First-principles data

rutile SnO2(110) fluorinated to a coverage of 9.3 F atoms/nm², reaction Sn(NH2)2* + 2 F* → Sn vacancy + SnF2(NH2)2(g) at a top Sn atom (originally bonded to 5 O and 1 F), 1.29 nm² cell by HSE06-D3(BJ)//r2SCAN+rVV10 (remark: not checked against measurements; a state may be metastable; sensitive to the slab's thickness) => etch product desorption energy 4.22 eV